Computed values

- CaF2-type cobalt disilicide, -0.8% biaxial strain in the (001) plane: vdW-DF2 average DOS within approximately ±0.2 eV of the Fermi level 0.394 states/eV per atom, mean Fermi speed 6.779 10⁵ m/s, energy relative to the unstrained structure 0.658 meV per atom, mean in-plane stress σ∥ (positive = tensile) -1.124 GPa
- SrEu3Ge6Si2 (space group C2): PBE+U net spin moment 0.00 μB per atom
- Bi2 Na1 Sb2 Sc1 (space group Pm, monoclinic): GGA-PBE volume 28.2 Å³ per atom
- Al1 Ga1 In1 O6 Sc1 (space group R3, rhombohedral): GGA-PBEsol length of lattice vector a 5.127 Å, c 13.95 Å, ρ 5.527 g/cm3, average nearest-neighbor distance 1.953 Å, smallest first-neighbour distance of gallium 1.955 Å, distance from gallium to the furthest atom in its first coordination sphere 2.073 Å